Within r²SCAN, CoPdAu (P4/nmm, no. 129) is found to have a V/N of 14.7 Å^3/atom. Zr6CoPd (I4/mmm) was studied in r²SCAN, where its V/N equals 20.4 Å^3/atom. Within r2SCAN+U, Sc₂AlCrO₆ (R3, no. 146) is found to have a V/N of 10.2 Å^3/atom. Within r2SCAN+rVV10, Sr2LaIn2Sb4 (C2/m) is found to have a V/N of 32.6 Å^3/atom. Within r2SCAN+U+rVV10, NaTlCo2Cl6 (C2/c) is found to have a V/N of 27.0 Å^3/atom. Within r2SCAN+U, K₄Cr₂O₇ (C2, no. 5) is found to have a V/N of 17.0 Å^3/atom. WI₂Cl₂ (Cmmm, no. 65) was studied in r2SCAN+U+rVV10, where its V/N equals 30.7 Å^3/atom. Within r2SCAN+rVV10, K3Ag2CeBr9 (P-3m1) is found to have a V/N of 34.1 Å^3/atom. Mn₂O₃F (Amm2, no. 38) was studied in r2SCAN+U, where its V/N equals 10.4 Å^3/atom. HgGe2S4 (I4/m) was studied in r2SCAN+rVV10, where its V/N equals 26.8 Å^3/atom. Sc₂ZnAl (Fm-3m, no. 225) was studied in r²SCAN, where its V/N equals 18.9 Å^3/atom. BaPdAu (P-6m2, no. 187) was studied in r²SCAN, where its V/N equals 27.3 Å^3/atom. Within r2SCAN+rVV10, PaOI₃ (C2/m, no. 12) is found to have a V/N of 34.8 Å^3/atom. La2Mn3Sb3O14 (C2/m) was studied in r2SCAN+U, where its V/N equals 12.7 Å^3/atom. Within r2SCAN+U, K₅Ce₂(SO₄)₆·H₂O (Cc, no. 9) is found to have a V/N of 14.0 Å^3/atom. Within r²SCAN, BaTa₂F₁₂ (P1, no. 1) is found to have a V/N of 16.6 Å^3/atom. AgZnIn2 (Amm2) was studied in r²SCAN, where its V/N equals 20.9 Å^3/atom. Within r²SCAN, RbK2NpO5 (Immm) is found to have a V/N of 18.6 Å^3/atom. Within r2SCAN+U, BaGaUO₅ (C2/c, no. 15) is found to have a V/N of 16.4 Å^3/atom. Within r²SCAN, Sc₄CTe₂Se (P2/m, no. 10) is found to have a V/N of 20.7 Å^3/atom. CuHgF₄ (I4/mcm, no. 140) was studied in r2SCAN+U, where its V/N equals 12.9 Å^3/atom. Within r²SCAN, Ca₃RhGa₂ (Pnma, no. 62) is found to have a V/N of 25.8 Å^3/atom. Within r2SCAN+rVV10, K₃Cu₂Cl₆ (Immm, no. 71) is found to have a V/N of 24.6 Å^3/atom. CsRbIn₂I₆ (R3, no. 146) was studied in r2SCAN+rVV10, where its V/N equals 44.2 Å^3/atom. Li₄PaS₅ (I4/m, no. 87) was studied in r²SCAN, where its V/N equals 18.7 Å^3/atom. Within r²SCAN, Np₄PuS₅ (I4/m, no. 87) is found to have a V/N of 22.6 Å^3/atom. Within r²SCAN, Au5Zn2Al2 (C2/m) is found to have a V/N of 16.7 Å^3/atom. Within r2SCAN+rVV10, KMnScTe₃ (Cmcm, no. 63) is found to have a V/N of 30.7 Å^3/atom. Within r2SCAN+U, Li₄Ni₇O₁₄ (P-1, no. 2) is found to have a V/N of 9.2 Å^3/atom. Within r²SCAN, TlAcF4 (I41/amd) is found to have a V/N of 19.5 Å^3/atom. Within r²SCAN, Zr₃Ir₂AuAl₃ (P-62m, no. 189) is found to have a V/N of 17.7 Å^3/atom. Within r²SCAN, CrFe2Zn (Cmmm) is found to have a V/N of 12.0 Å^3/atom.